First-principles data

* La2IrRh2Hg (space group C2/m): DFT-r2SCAN mean bond length at the Rh site for 12-fold coordination 3.016 Å, mean bond length at the Ir site for 12-fold coordination 3.015 Å